r2SCAN run on C solute at the fcc Ir Σ5 (001) twist grain boundary, energetically preferred interstitial position, 0.74 nm² of boundary area per solute atom (remark: this method missed its lab check) finished: segregation energy from an interstitial site in bulk Ir (negative if bound) = -1.10 eV
transition-state theory on r2SCAN+rVV10 run on phosphosilicate glass with one P to eight Si (modelled as Si32P4O74), reaction P-O + HCl → P-Cl + H-O of one molecule with one P-O bond, at one 1.57 Å bond picked as typical, with the attacked P bonded to 4 O, and the leaving O to 1 P and 1 Si at an angle of 134° to the bond (remark: not checked against measurements; the glass is a bond-switching model; may be several orders of magnitude too high; rough, as the saddle's unstable mode wasn't resolved; no tunnelling or back reaction) finished: log10 of the rate constant in s⁻¹ (once the molecule is beside the bond, 25 °C) = -32.8, log10 of the rate per bond in s⁻¹ (in equilibrium with the gas at 1 bar, 25 °C) = -33.2
r2SCAN+rVV10 run on initially bare Cu(111), after adsorbing 1.5 N per nm², 0.66 nm² cell finished: mean Bader charge (added N bonded to 3 Cu, in an fcc hollow) = -0.97 e, mean N-Cu bond length (added N bonded to 3 Cu, in an fcc hollow) = 1.817 Å
optB88-vdW//rev-vdW-DF2 run on cyclic CH₂CH₂CH₂CH₂CH₂ adsorbed on the Si-terminated (101̄1) surface of hexagonal MoSi₂ (remark: the same calculation in rev-vdW-DF2 missed its lab check) finished: adsorption energy (negative if bound) = -0.53 eV, formation energy (against CH4(g) and H2(g)) = 2.95 eV
scalar-relativistic MP2 run on isolated Mg⁰–Mo⁰ atom pair, state: lowest found, energy reference: free atoms (remark: not checked against measurements; less sure, as one determinant describes the pair poorly) finished: interaction energy (0.8 Å apart) = 216.0 eV, interaction energy (1.8 Å apart) = 5.563 eV
r2SCAN + spin-orbit coupling run on ScRu6P4 [P-6m2], r2SCAN structure finished: ballistic conductance per area (across the (0001) plane) = 0.597 ×10¹⁵ S/m², ballistic conductance per area (across the (10-10) plane) = 0.230 ×10¹⁵ S/m², ballistic conductance per area (across the (11-20) plane) = 0.230 ×10¹⁵ S/m², ballistic conductance per area (across the (10-11) plane) = 0.518 ×10¹⁵ S/m²
LAK on r2SCAN geometries run on amorphous Ga-Zn oxide (Ga:Zn = 1:1), O atom (bonded to 3 Ga; 2.85 Å from the defect) at an O vacancy (charge 0; the missing O was bonded to 1 Ga and 2 Zn; nearest metals Ga at 1.4 Å, Zn at 1.6 Å, Zn at 2.2 Å, Ga at 3.1 Å and Ga at 3.5 Å) (remark: such values missed their lab check; a learned potential made the glass) finished: quadrupole coupling C_Q of ¹⁷O = -2.65 MHz
DD-PBE0 on HSE06 geometries run on 4H-SiC [P6₃mc, No. 186], Feᵢ, 4H polytype, charge 0, spin 1, about C3v symmetry, nucleus: Si with 4 C at 1.84 to 1.88 Å, 3.67 Å from the atom with the most spin finished: net spin on the atom (in its Voronoi cell) = 0.019 electrons
optB88-vdW//r2SCAN+rVV10 run on a-SiO₂ (4.1 OH/nm²), reaction [C6H4N3]* + MoO2Cl2 → Cl* + [C6H4N3]MoO2Cl at a full inhibitor layer of benzotriazole (bound by benzotriazole + OH* → C6H4N3* + H2O; 2.1 per nm²), less one molecule per cell,, A = 1.45 nm² per cell (remark: not checked against measurements; an unconfirmed saddle; one patch of a glass that a learned potential made; the reference layer relaxed to a lower form; the slab has a lower form) finished: transition-state energy (relative to the separated reactants) = 0.65 eV, activation barrier (from the adsorbed state) = 1.44 eV
CCSD(T)//ωB97X-D3(BJ) run on H⁻ + SiH(NH₂)₂⁺ ion-pair channel of gas-phase SiH₂(NH₂)₂ under electron impact (remark: not checked against measurements) finished: thermochemical threshold energy at 0 K = 9.10 eV
RPBE//rev-vdW-DF2 run on SiClI₂* → SiClI* + I* on the Si-terminated NiSi₂(111) surface (remark: not checked against measurements) finished: reaction energy (each species adsorbed separately) = -0.16 eV
a collision-limit estimate on ωB97M-V//PBE0-D3(BJ) run on the gas-phase reaction TiCpMe3 → TiCpMe2 + Me (remark: not checked against measurements) finished: log10 of an upper bound on the high-pressure rate constant in s⁻¹ (200 °C) = -6.6, log10 of an upper bound on the high-pressure rate constant in s⁻¹ (300 °C) = -2.4, log10 of an upper bound on the high-pressure rate constant in s⁻¹ (400 °C) = 0.6
r2SCAN run on charge-compensated W-doped polar orthorhombic Hf₀.₅Zr₀.₅O₂ (Pca2_1) with W on 6.25% and vacancies on 3.12% of the cation sites, unstressed, a single quasi-random Zr₁₅Hf₁₄W₂O₆₄ supercell, uniform P reversal in which polar and spacer layers trade places (remark: not checked against measurements; another path to the same state is lower) finished: switching barrier = 60.4 meV per formula unit
RPBE//rev-vdW-DF2 run on AlF adlayer on the Al-terminated γ-TiAl(110) surface, in-plane cell area 1.37 nm² (remark: not checked against measurements) finished: mean adsorption energy per adsorbate (negative if bound) (0.7 per nm²) = -1.89 eV, mean adsorption energy per adsorbate (negative if bound) (2.2 per nm²) = -1.82 eV, mean adsorption energy per adsorbate (negative if bound) (4.4 per nm²) = -1.78 eV, mean adsorption energy per adsorbate (negative if bound) (8.8 per nm²) = -1.70 eV, mean adsorption energy per adsorbate (negative if bound) (9.5 per nm²) = -1.69 eV
r2SCAN+rVV10 run on substrate-free Hf₀.₅Zr₀.₅O₂ film 5 cation layers thick, cut parallel to the (111) plane of the monoclinic P21/c crystal, alternating Hf and Zr planes, 3 NH₃ adsorbed per 49 Å² cell on each surface (remark: not checked against measurements; sensitive to the arrangement of H; the k-mesh can miss a band edge) finished: electron affinity (from the bulk band edge, face with the higher vacuum level) = 0.82 eV, electron affinity (from the bulk band edge, face with the lower vacuum level) = 0.23 eV
LAK on r2SCAN geometries run on a-InGaZnO₄ at a low density of 5.53 g/cm³, In atom (bonded to 5 O; to 6 O without the defect; 3.65 Å from the defect) at an O vacancy (charge 0; the missing O was bonded to 2 In and 2 Zn; nearest metals In at 1.6 Å, In at 1.9 Å, Zn at 2.4 Å, Zn at 3.1 Å and Ga at 3.6 Å) (remark: such values missed their lab check, which had only other elements; a learned potential made the glass) finished: quadrupole coupling C_Q of ¹¹⁵In = -312 MHz